Calculations on tetragonal CaIr4Si3 (P4/mmm) with DFT (r2SCAN) yield an imaginary dielectric function ε_2 (interband only) at 3 eV of 12 and an imaginary dielectric function ε_2 (interband only) at 5 eV of 8.2.